DFT results

clean CoO(100) slab, ligand transfer O* + SF4 → O-SF3* + F*, which hands F to a top Co atom (originally bonded to 5 O), 1.42 nm² surface cell by r²SCAN+rVV10 → length of the new F-Co bond in the product 1.83 Å, length of the new S-O bond in the product 1.52 Å